DFT results

We ran DFT-HSE06 on Ca3Sn2GeTe6 (space group P1) (remark: doubtful: it includes the strain energy of another functional's geometry) and found that its alloy formation enthalpy from the Pm parent compounds CaGeTe2 and CaSnTe2 is 4.117 meV/atom.
We ran optB88-vdW on Ca3SnGe2Te6 (space group P1) and found that its alloy formation enthalpy from the Pm parent compounds CaGeTe2 and CaSnTe2 is 0.775 meV/atom.